Computed values

- bare copper(111), Si2Cl6 adsorbed on a full inhibitor layer of butanethiol (bound by BuSH → C4H9S* + ½ H2; 6.1 per nm²), less one molecule per cell,, cell footprint 1.48 nm²: transition-state theory on optB88-vdW//r²SCAN+rVV10 (remark: not checked against measurements; with estimated vibrations) log10(k_des/s⁻¹) for molecular desorption at 250 °C 10.4, log10(k_des/s⁻¹) for molecular desorption at 400 °C 11.9, log10(k_des/s⁻¹) for molecular desorption at 550 °C 12.8
- gas-phase dissociation NiCp⁻ → Ni⁻ + Cp: ωB97M-V//ωB97X-D3(BJ) (remark: not checked against measurements; a ground state's spin is unsure) D(0 K) 2.48 eV
- clean RuAl(110) surface, C atom (bonded to 3 H and N; one of 4 alike) of intact adsorbed SiH2(NMe2)2, adsorbed at an areal density of 1.00/nm²: PBEsol ΔSCF on r²SCAN+rVV10 geometries (remark: its lab check passed, but had no case like this; at best metastable, as a reacted form is lower) C 1s binding energy (referenced to the Fermi level, calibrated to one measured line) 285.08 eV
- β-Si₃N₄(0001) covered with NH₂ (6.0 nm⁻²) and NH (6.0 nm⁻²), band of the symmetric N-H stretch of hydrogen-bonded NH2 bonded to N (one mode per cell) at the reacting site after the step N-MoF5* + N2H4 → N-MoF4(NHNH2)* + HF (earlier: MoF6 binds at N-H and loses F as HF; one surface proton had also moved), cell covering 1.5 square nanometres: r²SCAN+rVV10 (remark: the product may have lower forms) mean bond length ⟨r⟩ of the stretching bonds 1.017 Å, Cartesian spring constant between the bonded atoms along the internuclear axis 39.5 eV/Å², H-bond contact distance between H and F 1.93 Å
- the reactant complex of the gas-phase ligand exchange PtCl2(CO)2 + AlI3 → PtClI(CO)2 + AlClI2, singlet: ωB97X-D3(BJ) r_Al–Cl (bond formed during the reaction) 2.30 Å, Mayer bond order of the new Al–Cl bond made by the reaction 0.66
- ZrTi2O (Cmmm), axes c < a < b: PBEsol + Boltzmann transport with electron-phonon scattering (remark: the same calculation in r2SCAN missed its lab check) a-axis phonon-limited resistivity at 295 K 24.5 micro-ohm cm, electron-phonon resistivity at 295 K along [010] 28.6 micro-ohm cm, ρ_c(295 K), phonon-limited 34.5 micro-ohm cm, electron-phonon resistivity ρ_e-ph at 295 K (inverse of the orientationally averaged conductivity) 28.6 micro-ohm cm, λ_mfp at 295 K, from ρλ/ρ_e-ph 4.71 nm
- the gas-phase dissociative ionization e⁻ + GaMe3(SMe2) → GaMe2(SMe2)⁺ + CH3 + 2 e⁻: ωB97M-V//ωB97X-D3(BJ) (remark: not checked against measurements) thermodynamic energy threshold E_thr at 0 K 8.19 eV
- an isolated pair of neutral N and Tl atoms, lowest electronic state found, relative to the separate atoms: scalar-relativistic Hartree-Fock (remark: not checked against measurements) V(r = 0.2 Å) 8916.8 eV, V(r = 0.25 Å) 5546.0 eV, V(r = 0.3 Å) 3613.3 eV, V(r = 0.35 Å) 2434.7 eV, V(r = 0.4 Å) 1704.4 eV, V(r = 0.45 Å) 1230.6 eV